Crystal & System & Theory & Remark & Lattice constant along the armchair axis [Å] & Lattice constant along the zigzag axis [Å] & Thickness between its outer atomic planes [Å] & Polar displacement of the metals along the armchair axis [Å] & In-plane 2D polarization [pC/m] & Electrostatic potential step (vacuum above minus below) [V] \\
\hline
2D PbSnSeTe sheet with the SnS prototype structure, Sn and Se on the upper face and Pb and Te on the lower face & relaxed from a polar initial structure & r²SCAN+rVV10 & not checked against measurements; another form is lower than the polar one & 4.680 & 4.395 & 2.90 & 0.322 & 235 & -0.402 \\